Calculated properties

MnAg2GeTe4 (space group I-42m), Mn_i^{0} center, 32-atom cell by r2SCAN → density of states within about 0.4 eV of the Fermi level 0.181 states/eV per atom, spin polarisation near the Fermi level -11.30 %, net spin moment of the cell 23.61 μB, largest spin moment on one atom 4.458 μB
YTaGe (space group I4/mmm), Hf substituting for Ta, 1 in 10 by r2SCAN+SOC → density of states within about 0.4 eV of the Fermi level 0.828 states/eV per atom
AuIn2 (space group Fm-3m) by MS1 → density of states within about 0.4 eV of the Fermi level 0.304 states/eV per atom
Ti2TaRu6Al3 (space group P-3m1), neutral Ti-on-Al antisite (site 1 of 2), 36-atom cell by PBEsol → density of states within about 0.4 eV of the Fermi level 0.602 states/eV per atom
In2La6NO (space group Fm-3m), Ge_In center, 1 in 8 by r2SCAN → density of states within about 0.4 eV of the Fermi level 0.529 states/eV per atom
MgSnIn4S8 (space group R3m), neutral S vacancy (next to 2 In, 1 Mg and 1 Sn), 28-atom cell by PBEsol (remark: doubtful: the average over energy may be far from the value at the Fermi level itself, and can even change the other way) → density of states within about 0.4 eV of the Fermi level 0.075 states/eV per atom
L12 Fe3Ga (space group Pm-3m), Pt substituting for Fe, 16.7% Pt by HISS → density of states within about 0.4 eV of the Fermi level 0.312 states/eV per atom, spin polarisation near the Fermi level -28.26 %, net spin moment of the cell 14.63 μB, largest spin moment on one atom 3.205 μB
Fe7Co5PdNi (space group P4mm), Ru substituting for Co (site 3 of 5), 20% Ru by PBEsol → density of states within about 0.4 eV of the Fermi level 0.979 states/eV per atom, spin polarisation near the Fermi level -44.27 %, net spin moment of the cell 25.52 μB, largest spin moment on one atom 2.832 μB
Y8SiTe3Se3 (space group R-3m), Br substituting for Se, 1 in 6 by r2SCAN → density of states within about 0.4 eV of the Fermi level 0.432 states/eV per atom
Ti2CaO4 (space group Cmcm), P_Ti center, 25% P by HSE06 → density of states within about 0.4 eV of the Fermi level 0.089 states/eV per atom
TaHf2Mg3N6 (space group C2/m), Hf_Mg^{0} center (site 1 of 2), 36-atom cell by HSE06 → density of states within about 0.4 eV of the Fermi level 0.108 states/eV per atom
Cu2NiSb4 (space group C2/m) by r2SCAN (remark: doubtful: the cells may differ in a second way, such as a distortion that only some of them made, so their differences needn't come from the stated change) → density of states within about 0.4 eV of the Fermi level 0.435 states/eV per atom